Computed values

DFT-r2SCAN gives Nb2(PO4)3 in Pbcn an E_form of -2.59 eV per atom.
DFT-r2SCAN predicts that YAlH6 in R-3m has an E_form of -0.35 eV per atom.
r2SCAN+U+rVV10 predicts that CsBiMn2I8 in R-3 has an E_form of -0.84 eV per atom.
DFT-r2SCAN gives Gd4IrCd in F-43m an E_form of -0.51 eV per atom.
DFT-r2SCAN predicts that Sc5HfGa6 in Immm has an E_form of -0.57 eV per atom.
DFT-r2SCAN predicts that Pr4N2Se3 in C2/c has an E_form of -1.98 eV per atom.
DFT-r2SCAN predicts that AgAu6Ga in Amm2 has an E_form of -0.04 eV per atom.
DFT-r2SCAN predicts that Cs4AmO6 in R-3c has an E_form of -1.77 eV per atom.
DFT-r2SCAN predicts that MgPdRh2O6 in Cmmm has an E_form of -1.23 eV per atom.
r2SCAN+rVV10 predicts that La3Bi2Sb in Immm has an E_form of -1.38 eV per atom.
DFT-r2SCAN gives BaPtSnGe2 in I4mm an E_form of -0.68 eV per atom.
DFT-r2SCAN predicts that V6MoMn in P4/mmm has an E_form of -0.06 eV per atom.
DFT-r2SCAN gives Er2Co2Al in Immm an E_form of -0.34 eV per atom.
DFT-r2SCAN predicts that Ta5Pt in C2/m has an E_form of -0.30 eV per atom.
DFT-r2SCAN gives Sc6Ga2Al in Immm an E_form of -0.47 eV per atom.
DFT-r2SCAN gives K2AsHF6 in P1 an E_form of -2.48 eV per atom.
DFT-r2SCAN predicts that Ca2Pt2O7 in Fd-3m has an E_form of -1.59 eV per atom.
DFT-r2SCAN gives Cs2Li2PuO6 in R-3m an E_form of -2.06 eV per atom.
DFT-r2SCAN gives Ce4PaS10 in I4/m an E_form of -2.06 eV per atom.
DFT-r2SCAN predicts that CrMnRhZn in F-43m has an E_form of -0.30 eV per atom.
DFT-r2SCAN predicts that Bi3HfNbO9 in P21 has an E_form of -2.26 eV per atom.
DFT-r2SCAN gives TiAu6In in C2/m an E_form of -0.23 eV per atom.
r2SCAN+rVV10 gives Rb3Cr2NpSe6 in C2/m an E_form of -1.29 eV per atom.
DFT-r2SCAN gives SrLaSi3 in Cmcm an E_form of -0.62 eV per atom.